Computed values

intermetallic Ta8NbMo2 (C2/m) was studied in r²SCAN, where its permittivity at 633 nm (ε1) equals -0.97 and its permittivity at 633 nm (ε2) equals 17. Ba2AuGa3Ge4 (barium gold gallium germanide) (P-4m2) was studied in r²SCAN, where its permittivity at 633 nm (ε1) equals 2.3 and its permittivity at 633 nm (ε2) equals 24.